Computed values

Compound & Space group & Case & Functional & Computed electronic band gap [eV] & experimental value \\
\hline
LiLaIn$_6$ & P4/mmm & +3% uniaxial strain along [110], other dimensions held & RPBE & 0.00 & - \\
Co$_2$PtNi & Cmmm & -2.25% uniaxial strain along [001] & GGA-PBE & 0.00 & - \\
Ga$_8$P$_7$As & F$\bar{4}$3m & +2.25% biaxial strain in the (111) plane, other dimensions held & DFT-LDA & 0.74 & - \\
SiC & P3m1 & - & rVV10 & 0.00 & SiC (2H, P63mc): band gap = 3.3 eV (indirect) \\